## fluorinated bixbyite Y2O3(111), with 9.3 F per nm², surface Y atom (bonded to 3 O and 3 F; 1.0 Å below the surface's top heavy atom; one of 2 alike)
r²SCAN ΔSCF on r²SCAN+rVV10 geometries results
remark: its lab check passed, but had no case like this; one of several forms of this termination; its calibration, in a metal, may not carry over; less sure for a transition metal in a compound
core-level Y 3d5/2 binding energy (from the vacuum level, calibrated to one measured line): 162.35 eV